First-principles data

| Compound | System | Functional | Remark | Result |
|---|---|---|---|---|
| a-SiO2 with CH3 bonded to surface Si at 4.1 groups/nm² | I atom (in HfI3; bonded to Hf; one of 3 alike) of reacted HfI4 (split into HfI3 (on O) and I (on Si)), 0.69 nm⁻² coverage | r2SCAN+rVV10 | one small patch, and a learned potential made the glass; other products may be lower | I–Hf bond length 2.67 angstrom; height h above the top non-H atom of the adsorbate-free slab 1.8 angstrom |
| InGaZnO4 in a low-density amorphous state at 5.24 g/cm³ | O atom (bonded to 2 In, 1 Ga and 1 Zn; to 2 In and 1 Ga without the defect; 3.99 Å from the defect) at interstitial H (charge +1; as a hydroxyl; nearest metals Zn at 2.4 Å, In at 2.5 Å, In at 2.7 Å, In at 2.7 Å and Zn at 3.6 Å) | r2SCAN | such values missed their lab check; a learned potential made the glass | ¹⁷O quadrupolar coupling constant C_Q -3.28 MHz; electric-field-gradient (EFG) asymmetry η 0.46 |